DFT results

AgIn3Ti4 (Fmmm, No. 69), aluminum substituting for indium (next to 4 Ag and 8 Ti), on 1 of 12 sublattice sites by r²SCAN+SOC => density of states within about 0.4 eV of the Fermi energy 0.961 states/eV per atom
AlGa4Ir (I4/mcm, No. 140), silver substituting for iridium, 25% Ag doping by DFT (PBEsol) (remark: doubtful: the k-mesh, or the interpolation on it, may be too coarse) => density of states within about 0.4 eV of the Fermi energy 0.322 states/eV per atom
AlNi5 (P-62m, No. 189) by hybrid DFT (HSE06) => magnetization M 0.5 μB per atom
BiCs2O10SbSr4 (C2/m, No. 12) by DFT (r2SCAN) => average bond length from Bi to its 6 closest atoms 2.122 Å, average bond length from Sb to its 6 closest atoms 2.015 Å